We ran transition-state theory on ωB97M-V//r2SCAN+rVV10 (no better than guessing on published processes) on the initial uptake of tetrakis(dimethylamido)hafnium with no inhibitor on H/Ge(100)-(2×1) (1 H per dimer atom) vs a-HfO$_{2}$ (OH density 6.7 nm⁻²) (P$_{prec}$ = 10 Pa) (remark: r2SCAN+rVV10 missed its lab check on sticking probabilities; first steps on ideal surfaces, not a film's selectivity; one patch of a glass that a learned potential made; this approach missed its lab check on selectivity) and found that its base-10 logarithm of the ratio of uptake rates on H-passivated Ge versus HfO$_{2}$ at 150 °C is -4.3, its base-10 logarithm of the ratio of uptake rates on H-passivated Ge versus HfO$_{2}$ at 250 °C is -4.7 and its base-10 logarithm of the ratio of uptake rates on H-passivated Ge versus HfO$_{2}$ at 350 °C is -5.0.